Simulation summary

- low-density a-InGaZnO4 (ρ = 5.53 g/cm³), O atom (bonded to 2 Ga and 1 Zn; 3.08 Å from the defect) at an O vacancy holding two H (charge 0; as two H on metals; the missing O was bonded to 1 In, 1 Ga and 1 Zn; nearest metals Zn at 2.6 Å, In at 2.6 Å, Ga at 2.7 Å, Zn at 2.9 Å and Zn at 3.2 Å): HSE06 on r2SCAN geometries (remark: such values missed their lab check; a learned potential made the glass) ¹⁷O QCC (C_Q) 5.40 MHz